Simulation summary

| Formula | Theory | Remark | Result |
|---|---|---|---|
| lone platinum (Pt) atom on free-standing pristine graphene, lattice stretched 4% in both in-plane directions | HSE06+rVV10 on r2SCAN+rVV10 geometries | not checked against measurements | energy barrier for passing through the monolayer from the landing site 6.57 eV |
| one Pt atom on free-standing monolayer h-BN with a single B vacancy, at 6% biaxial tension | HSE06+rVV10 on r2SCAN+rVV10 geometries | not checked against measurements; leaving the opening costs more | energy barrier for passing through the monolayer from the landing site 0.38 eV |
| one Ca atom on a free-standing trigonal-prismatic (1H) MoS<sub>2</sub> monolayer missing two adjacent S atoms from its upper face | rev-vdW-DF2 on r2SCAN+rVV10 geometries | not checked against measurements | through-sheet diffusion barrier from above, starting at the landing site 5.99 eV; crossing barrier from the lower face to the upper face, with the landed adatom as initial state 5.24 eV |
| one Sr atom on freestanding single-layer h-BN with an isolated B monovacancy | RPBE on r2SCAN+rVV10 geometries | not checked against measurements; leaving the opening costs more | energy barrier for passing through the monolayer from the landing site 4.43 eV |
| one tantalum atom on an unsupported 1T-phase TiS<sub>2</sub> monolayer with one sulfur vacancy on the upper side | r2SCAN+rVV10 | not checked against measurements; the atom pulls one of the sheet's from its place; a trap on the path costs more to leave; from below, a trap on the path costs more to leave; assumes that the spin changes freely | through-sheet diffusion barrier from above, starting at the landing site 1.30 eV; crossing barrier from the lower face to the upper face, with the landed adatom as initial state 1.01 eV |
| Ir adatom on substrate-free graphene with a 5/7-ring tilt grain boundary of misorientation 21.8° | r2SCAN+rVV10 | not checked against measurements | energy barrier for passing through the monolayer from the landing site 3.82 eV |
| single Mo atom on free-standing ML h-BN with an N-rich 5-7 tilt grain boundary (N-N bonds, misorientation 21.8°) | r2SCAN+rVV10 | not checked against measurements; a trap on the path costs more to leave; from below, a trap on the path costs more to leave; the highest hop lies on one face, not in the crossing | through-sheet diffusion barrier from above, starting at the landing site 0.84 eV; crossing barrier from the lower face to the upper face, with the landed adatom as initial state 0.81 eV |
| lone tungsten (W) atom on free-standing pristine graphene, lattice stretched 6% in both in-plane directions | rev-vdW-DF2 on r2SCAN+rVV10 geometries | not checked against measurements; assumes that the spin changes freely | energy barrier for passing through the monolayer from the landing site 2.22 eV |